| Compound | System | Functional | Remark | Harmonic wavenumber (intensity-weighted mean) [cm-1] |
|---|---|---|---|---|
| α-cristobalite SiO2(101) with 4.9 single silanols per nm² | band of the O-H stretch of weakly hydrogen-bonded OH bonded to Si (the lower in wavenumber of 2 such; 4 modes per cell) at the reacting site after the step O-MoOCl3* + NH3 → O-MoOCl2(NH2)* + HCl (earlier: MoOCl4 binds at O-H and loses Cl as HCl), 1.6 nm² cell | DFT (PBEsol) | such values missed their lab check in r2SCAN+rVV10; the product may have lower forms | 3495 |